DFT results

| Crystal | Symmetry | System | Theory | Remark | Surface energy per unit area [J/m2] |
|---|---|---|---|---|---|
| ordered InP$_{0.5}$Sb$_{0.5}$ | No. 160 | (11$\bar{2}$0) facet, film thickness 6.7 Å | revPBE+D3(BJ) | doubtful: it includes the strain energy of another functional's geometry | 0.66 |
| C54 TiGe2 | Fddd | (010) surface, 10.7 Å film | PBEsol | - | 1.58 |